Simulation summary

[PBEsol] Bi7Ba4Sb (space group P2/m): average bond length from Bi to its 6 closest atoms = 3.330 angstrom, average bond length from Sb to its 6 closest atoms = 3.300 angstrom
[HSE06] La2BiSbO8 (space group C2): average bond length from Bi to its 6 closest atoms = 2.121 angstrom, average bond length from Sb to its 6 closest atoms = 2.032 angstrom